{"formula": "monoclinic KScSn₂Br₈", "sg": "P2/m", "xc": "HSE", "computed E_g [eV]": 2.96}
{"formula": "monoclinic Sr₃CeNp₂N₆", "sg": "C2/m", "xc": "HSE", "computed E_g [eV]": 1.19}
{"formula": "hexagonal AgBe₄SbO₇", "sg": "P6₃mc", "xc": "HSE", "computed E_g [eV]": 4.26}
{"formula": "triclinic Cs₄Ga₂Se₅", "sg": "P1̄", "xc": "HSE", "computed E_g [eV]": 3.25}